Simulation summary

formula  symmetry  case  theory  volume [Å³/atom]
ordered Ga₀.₅Al₀.₅P  No. 160  -  PET-OMAD-S (machine-learned potential)  20.5
Y6Ge3Se2S  C2/m  -0.75% biaxial strain in the (001) plane  GGA-PBEsol  23.3
CuAuSn  No. 166  -  GAM  21.2
Pt3Cd  Pm-3m  -  GGA-PBEsol  15.7